Simulation summary

[PBEsol on r2SCAN geometries] Al3Sc (space group Pm-3m), In migration by the vacancy mechanism, on Al's site, paired with a vacancy of Al (remark: not checked against measurements): solute-vacancy binding energy (positive if they attract) = 0.16 eV
[optB86b-vdW on r2SCAN geometries] titanium (Ti) (space group P63/mmc, no. 194), vacancy-mediated Co diffusion, substitutional on the Ti site, paired with V_Ti (remark: not checked against measurements): solute-vacancy binding energy (positive if they attract) = 0.17 eV
[RPBE on r2SCAN geometries] tungsten hemicarbide (W2C) (space group P-31m, no. 162), vacancy-mediated Ni diffusion, substitutional on the W site, paired with V_W (remark: not checked against measurements): solute-vacancy binding energy (positive if they attract) = 0.24 eV
[PBEsol on r2SCAN geometries] cobalt disilicide (CoSi2) (space group Fm-3m, no. 225), vacancy-mediated Au diffusion, substitutional on the Si site, paired with V_Si (remark: not checked against measurements; the host rearranges differently round the pair and the lone vacancy): solute-vacancy binding energy (positive if they attract) = 0.97 eV
[PBEsol on r2SCAN geometries] nickel monoaluminide (NiAl) (space group Pm-3m, no. 221), vacancy-mediated Ge diffusion, substitutional on the Al site, paired with V_Al (remark: not checked against measurements): solute-vacancy binding energy (positive if they attract) = 0.20 eV
[DFT-r2SCAN] nickel monosilicide (NiSi) (space group Pnma, no. 62), vacancy-mediated Mg diffusion, Si sublattice, paired with V_Si, lattice parameters b < a < c (remark: not checked against measurements): solute-vacancy binding energy (positive if they attract) = -0.01 eV
[PBEsol on r2SCAN geometries] tantalum(IV) carbide (TaC) (space group Fm-3m, no. 225), vacancy-mediated Cu diffusion, substitutional on the C site, paired with V_C (remark: not checked against measurements): solute-vacancy binding energy (positive if they attract) = 0.06 eV
[optB86b-vdW on r2SCAN geometries] TiSi2 (space group Fddd), Ag migration by the vacancy mechanism, on Si's site, paired with a vacancy of Si, axes a < b < c (remark: not checked against measurements): solute-vacancy binding energy (positive if they attract) = 0.58 eV
[optB86b-vdW on r2SCAN geometries] ruthenium monoaluminide (RuAl) (space group Pm-3m, no. 221), vacancy-mediated Co diffusion, substitutional on the Al site, paired with V_Al (remark: not checked against measurements; the vacancy wasn't relaxed in its final electronic state): solute-vacancy binding energy (positive if they attract) = -0.01 eV
[DFT-r2SCAN] NbN (space group P-6m2), Ru migration by the vacancy mechanism, on N's site, paired with a vacancy of N (remark: not checked against measurements; may not be converged with the cell's size): solute-vacancy binding energy (positive if they attract) = 1.95 eV
[RPBE on r2SCAN geometries] tungsten silicide (WSi2) (space group I4/mmm, no. 139), vacancy-mediated Au diffusion, substitutional on the W site, paired with V_W (remark: not checked against measurements; may not be converged with the cell's size): solute-vacancy binding energy (positive if they attract) = 0.41 eV
[optB86b-vdW on r2SCAN geometries] tantalum heminitride (Ta2N) (space group P-31m, no. 162), vacancy-mediated Li diffusion, substitutional on the Ta site, paired with V_Ta (remark: not checked against measurements): solute-vacancy binding energy (positive if they attract) = 0.24 eV
[DFT-r2SCAN] tantalum disilicide (TaSi2) (space group P6222, no. 180), vacancy-mediated Mg diffusion, substitutional on the Si site, paired with V_Si (remark: not checked against measurements): solute-vacancy binding energy (positive if they attract) = 0.08 eV
[DFT-r2SCAN] MoN (space group Pnma), Al migration by the vacancy mechanism, on Mo's site, paired with a vacancy of Mo, axes b < c < a (remark: not checked against measurements; the perfect host can distort, which makes this less sure; a structure wasn't relaxed in its final electronic state): solute-vacancy binding energy (positive if they attract) = 0.44 eV
[PBEsol on r2SCAN geometries] Ta2C (space group P-3m1), Cu migration by the vacancy mechanism, on Ta's site, paired with a vacancy of Ta (remark: not checked against measurements): solute-vacancy binding energy (positive if they attract) = 0.90 eV
[PBEsol on r2SCAN geometries] tungsten monocarbide (WC) (space group P-6m2, no. 187), vacancy-mediated Mn diffusion, substitutional on the W site, paired with V_W (remark: not checked against measurements): solute-vacancy binding energy (positive if they attract) = 0.11 eV
[DFT-r2SCAN] molybdenum monocarbide (MoC) (space group P-6m2, no. 187), vacancy-mediated Al diffusion, substitutional on the Mo site, paired with V_Mo (remark: not checked against measurements): solute-vacancy binding energy (positive if they attract) = 0.49 eV
[PBEsol on r2SCAN geometries] columbium carbide (NbC) (space group Fm-3m, no. 225), vacancy-mediated Co diffusion, substitutional on the C site, paired with V_C (remark: not checked against measurements; the ideal crystal is unstable in this method): solute-vacancy binding energy (positive if they attract) = 0.01 eV
[PBEsol on r2SCAN geometries] titanium(III) nitride (TiN) (space group Fm-3m, no. 225), vacancy-mediated Cu diffusion, substitutional on the Ti site, paired with V_Ti (remark: not checked against measurements): solute-vacancy binding energy (positive if they attract) = -0.02 eV
[optB86b-vdW on r2SCAN geometries] titanium trialuminide (TiAl3) (space group I4/mmm, no. 139), vacancy-mediated Fe diffusion, substitutional on the Al site, paired with V_Al (remark: not checked against measurements): solute-vacancy binding energy (positive if they attract) = 0.20 eV
[RPBE on r2SCAN geometries] HfN (space group Fm-3m), Ta migration by the vacancy mechanism, on Hf's site, paired with a vacancy of Hf (remark: not checked against measurements): solute-vacancy binding energy (positive if they attract) = 0.09 eV
[RPBE on r2SCAN geometries] titanium(IV) carbide (TiC) (space group Fm-3m, no. 225), vacancy-mediated Pt diffusion, substitutional on the C site, paired with V_C (remark: not checked against measurements): solute-vacancy binding energy (positive if they attract) = 0.27 eV
[PBEsol on r2SCAN geometries] copper dialuminide (CuAl2) (space group I4/mcm, no. 140), vacancy-mediated Rh diffusion, substitutional on the Al site, paired with V_Al (remark: not checked against measurements; a lower resting form in this method isn't counted): solute-vacancy binding energy (positive if they attract) = 0.17 eV
[optB86b-vdW on r2SCAN geometries] dititanium nitride (Ti2N) (space group P42/mnm, no. 136), vacancy-mediated Pt diffusion, substitutional on the Ti site, paired with V_Ti (remark: not checked against measurements): solute-vacancy binding energy (positive if they attract) = 0.59 eV